First-principles data

compound & functional & remark & thermochemical onset at 0 K [eV] \\
\hline
gas-phase dissociative electron attachment e⁻ + MoCl(PMe3)2 → MoCl(PMe3)⁻ + PMe3 & ωB97M-V//ωB97X-D3(BJ) & not checked against measurements & 0.45 \\